Simulation summary

Rb2SeS2 [Cmc21] by r2SCAN+SOC -> valence spin splitting 4 meV, conduction spin splitting 0.00 meV, conduction spin splitting coefficient α 0.16 eV Å